Simulation summary

## monoclinic NbTi5C2N2 in C2, monoclinic, under biaxial strain of +2% in the (001) plane, other dimensions fixed
GFN1-xTB (tight binding) results
energy relative to the unstrained cell: 12.54 meV/atom
mean in-plane stress, positive in tension: 8.809 GPa